Simulation summary

Compound  Symmetry  Case  Method  Result
ordered Mg₀.₅Hg₀.₅S  P4̄m2, tetragonal  -  DFT-r2SCAN  net magnetic moment μ 0.00 μB per atom
SnZnLi₂S₄  Pc, monoclinic  temperature: 300, mass of: Li, mass: 63.5  Boltzmann equation in r²SCAN, with Li's mass set to 63.5  orientation-averaged phonon thermal conductivity at 300 K from the Boltzmann transport equation using r²SCAN and a modified mass for one element 6.40 W/m·K; largest eigenvalue of κ_lat (r2SCAN, phonon BTE, T = 300 K, one element's mass altered) 6.86 W/m·K; lattice thermal conductivity along the least conductive direction at 300 K (BTE, r2SCAN, one element's atomic mass modified) 5.86 W/m·K; ratio of maximum to minimum directional lattice thermal conductivity at 300 K from the Boltzmann transport equation with r2SCAN and an altered atomic mass for one element 1.17; isotopically pure average lattice thermal conductivity at 300 K (r2SCAN, BTE, one element's mass changed) 6.56 W/m·K; average phonon linewidth-to-frequency ratio at 300 K from the r2SCAN Boltzmann transport equation with the mass of one element modified 2.02 %
Co₂Ge  Pnma, orthorhombic  -  r²SCAN, from the optical spectrum  free-carrier plasma frequency ωp 3.31 eV
fergusonite LaNbO4  C2/c  -  r²SCAN+rVV10  max. AOFM for longitudinal acoustic waves 6.20 10⁻¹⁵ s³/kg; max. Brillouin FOM (n⁷p²/ρv) 241 10⁻⁹ m² s/kg; pressure derivative of the average refractive index (dn/dP) 6.49 10⁻³ per GPa; maximum stress-optic constant C 10.33 per TPa
MoPt2  Immm  -  anisotropic Eliashberg theory in PBEsol  superconducting critical temperature Tc (anisotropic Migdal–Eliashberg) 3.0 K
CuHf₄N₂  Cmcm, orthorhombic  -  DFT-r2SCAN  formation energy from the elements -1.23 eV per atom
Dy₂BC  Cmcm, orthorhombic  spin-orbit: if heavy  r²SCAN with the coupling to phonons  electronic heat capacity coefficient calculated with r2SCAN, after any correction for spin-orbit interaction 12.39 mJ/(mol K²)
Sr2FeAl3O8  P21  -  DFT-r2SCAN  formation energy from the elements -3.00 eV per atom